LAK on r²SCAN geometries predicts that a Zn atom (bonded to 4 O at 1.87 to 2.31 Å) in amorphous InGaZnO4 of low density (5.53 g/cm³) (defect-free, quenched sample 2) (remark: such values missed their lab check; a learned potential made the glass) has a quadrupole coupling C_Q of ⁶⁷Zn of 42.8 MHz.